Calculated properties

* Be3BC (space group R-3m): r2SCAN shear modulus 197.9 GPa, Young's modulus 446 GPa
* OsBeGe (space group I4mm): r2SCAN shear modulus 174 GPa, Young's modulus 416 GPa